DFT results

## amorphous Si3N4 with 4.3 NH2 and 4.3 NH per nm², H2 adsorbed on a full inhibitor layer of acetic acid (bound by AcOH + NH2* → C2H3O2* + NH3; 4.3 per nm²), 1.16 nm² cell
transition-state theory on ωB97M-V//r2SCAN+rVV10 results
remark: r2SCAN+rVV10 missed its lab check on layers' densities and losses; one patch of a glass that a learned potential made; the slab has a lower form
Arrhenius activation energy of molecular desorption (250 °C): 0.02 eV
log10 of the rate constant of molecular desorption in s⁻¹ (150 °C): 12.3
log10 of the rate constant of molecular desorption in s⁻¹ (250 °C): 12.4
log10 of the rate constant of molecular desorption in s⁻¹ (350 °C): 12.4
log10 of the rate constant of molecular desorption in s⁻¹ (450 °C): 12.4

## amorphous SiO<sub>2</sub> with 4.1 OH/nm², reaction O-H* + Ru(PhEt)(Et-chd) → O-Ru(PhEt)(Et-chd·H)* (Ru(PhEt)(Et-chd) = (1-ethyl-1,4-cyclohexadiene)(ethylbenzene)ruthenium) at a full inhibitor layer of trimethoxy(propyl)silane (bound by Si(nPr)(OMe)3 + H* → SiC5H13O2* + CH4O; 2.8 per nm²), 1.45 nm² cell, gas at 10 Pa
transition-state theory on rev-vdW-DF2//r2SCAN+rVV10 results
remark: not checked against measurements; a structure isn't fully relaxed; crowded by its periodic images; from a constrained structure, not a true saddle; one patch of a glass that a learned potential made; the final products' energy is unknown; the slab has a lower form; with estimated vibrations
log10 of the net rate per site in s⁻¹, ignoring competing reactions (150 °C): -73.5
log10 of the net rate per site in s⁻¹, ignoring competing reactions (250 °C): -59.9
log10 of the net rate per site in s⁻¹, ignoring competing reactions (350 °C): -50.6

## monoclinic HfO<sub>2</sub>, Co<sub>Hf</sub> defect, net spin 5 μB at charge 0 and 4 μB at charge -1
DD-r2SCAN + one-dimensional multiphonon theory with HSE06 coupling results
remark: the same atoms are lower as another defect; the host also self-traps holes; from an extrapolated curve; near or past the s-wave limit, so it only shows fast capture; such values missed their lab check badly, and real capture can be far faster
direct multiphonon capture cross-section at 300 K (hole capture at charge -1): 7.5e-13 cm²

## amorphous InGaZnO4, O atom (bonded to 2 In and 1 Ga; 2.53 Å from the defect) at an O vacancy (charge +2; the missing O was bonded to 1 Ga and 2 Zn; nearest metals Zn at 2.0 Å, Zn at 2.0 Å, Ga at 2.6 Å, Ga at 2.9 Å and In at 3.7 Å)
LAK on r2SCAN geometries results
remark: such values missed their lab check; a learned potential made the glass; includes a lasting rearrangement of the glass
quadrupole coupling C_Q of ¹⁷O: 4.15 MHz